Computed values

gaseous Si(NEtMe)(OMe)3 (name: (ethylmethylamino)trimethoxysilane) was studied in ωB97M-V//ωB97X-D3(BJ) (remark: not checked against measurements), where its vertical ionization energy equals 8.33 eV and its adiabatic ionization energy equals 7.61 eV.
Within LAK on r2SCAN geometries, an O atom (bonded to 2 Ga and 1 Zn; 2.49 Å from the defect) at an O vacancy holding two H (charge 0; as two H on metals; the missing O was bonded to 3 Ga; nearest metals Ga at 1.9 Å, Ga at 2.0 Å, Ga at 2.4 Å, Ga at 3.3 Å and Ga at 3.4 Å) in amorphous Ga-Zn oxide (Ga:Zn = 2:1) (remark: such values missed their lab check; a learned potential made the glass) is found to have an oxygen-17 quadrupolar coupling C_Q of 5.34 MHz.
The reaction Si-O + CH3OH → Si-OCH3 + H-O of one molecule with one Si-O bond in organosilicate glass (SiCOH) with CH3/Si = 2/3 (Si27C18O45H54 model) (pre-reaction complex at one 1.63 Å bond chosen for a low-energy transition state, attacked Si bonded to 4 O, leaving O bonded to 2 Si, Si–O–Si angle 134°) was studied in r2SCAN+rVV10 (remark: the glass is a bond-switching model), where its net Bader charge of the silicon atom under attack equals 3.26 e, its leaving O Bader charge equals -1.64 e, its Bader effective charge of the O atom originating from the molecule equals -1.18 e and its partial charge (Bader) on the transferred H equals 0.61 e.
Within r2SCAN, substitutional Au neighboring a Si vacancy in diamond cubic Si (Fd-3m, no. 227) (in the q = -1 charge state) (remark: such values missed their lab check; one k-point can split like atoms by about 0.3 eV; the frozen core may make Si's shifts 10 to 20% too large) is found to have an initial-state EB(defective) − EB(pristine) for Si 2p, averaged over 6 atoms 2.7 Å from the defect center of 0.02 eV, an initial-state EB(defective) − EB(pristine) for Si 2p, averaged over 8 atoms 4.0 Å from the defect center of -0.37 eV and an initial-state EB(defective) − EB(pristine) for Si 2p, averaged over 6 atoms 4.7 Å from the defect center of -0.13 eV.
Within r2SCAN+rVV10//rev-vdW-DF2, CH2NH2* → CH2* + NH2* on Ru(10-15) (remark: not checked against measurements) is found to have a ΔE of reaction with adsorbates at infinite separation of -0.73 eV.
a neutral Cs atom interacting with a neutral Ir atom in vacuum (lowest state found, E_int/Vnn, with Vnn the nuclear repulsion energy) was studied in scalar-relativistic r2SCAN (remark: not checked against measurements; lacks spin-orbit coupling, which matters here), where its screening function χ at an internuclear separation of 2 Å equals 2.11e-05, its screening function χ at an internuclear separation of 2.2 Å equals -4.13e-05 and its screening function χ at an internuclear separation of 2.4 Å equals -7.52e-05.
Pca2₁ HfO2 with 12.5% Ta on cation sites and 6.25% N on anion sites (fully relaxed, single Hf28Ta4O60N4 SQS) was studied in r2SCAN+rVV10 (remark: not checked against measurements), where its mean optical dielectric constant equals 5.08.
A Ga atom (bonded to 4 O at 1.81 to 1.95 Å) in amorphous InGaZnO_x (In/Ga/Zn molar ratio 3/1/1) (non-defective cell, melt-quench realization 4) was studied in LAK on r2SCAN geometries (remark: such values missed their lab check; a learned potential made the glass), where its NQCC C_Q for Ga-71 equals 33.4 MHz.